Calculated properties

PBE0 gives Na2SrBe2F8 [R-3m] a calculated lowest direct bandgap of 10.11 eV.
r2SCAN gives La2NiO4 [I4/mmm] (+4.5% uniaxial strain parallel to [001]) (remark: not the ground state) a mean lateral strain ε_lat of -1.434 %.
r2SCAN predicts that Pb4SnSe3Te2 [I4mm] (+1% equibiaxial strain in (001)) has an E_strained − E_unstrained of 2.287 meV per atom and a mean biaxial stress (tension positive) of 1.153 GPa.
evGW0@r2SCAN predicts that CsAgS3 [C2/c] (+2% equibiaxial strain in (001)) has a calculated lowest direct bandgap of 3.547 eV.
LDA gives Ca2BiI [R-3m] a mean atomic volume of 32.8 Å³/atom.
r2SCAN+rVV10 predicts that C18H15IF3NO [P1] (remark: doubtful) has a hole conductivity effective mass (directional harmonic mean) of 2.976 m0.
SOGGA predicts that ordered Zr0.5Ti0.5SiSe [P4mm] has a lowest zone-centre optic mode frequency (negative when imaginary) of 129.5 1/cm.
r2SCAN predicts that Ti6Co5Pd [Immm] has a calculated bandgap energy of 0.00 eV.
r2SCAN gives AlNi5 [Cmmm] (remark: doubtful) a mean atomic volume of 10.8 Å³/atom.
LDA predicts that LuYAl6 [P4/mmm] (remark: doubtful: it includes the strain energy of another functional's geometry) has an enthalpy of formation of -0.46 eV atom⁻¹.
optB88-vdW predicts that rutile TaO2 [P42/mnm] (-3.6% biaxial strain in the (110) plane, other dimensions held) has a density of electronic states g(E) within roughly 0.2 eV on either side of the Fermi level of 0.332 states/eV per atom.
MACE-MPA-0 (machine-learned potential) gives Nb3WSi2C6 [P3m1] a mean atomic volume of 12.7 Å³/atom.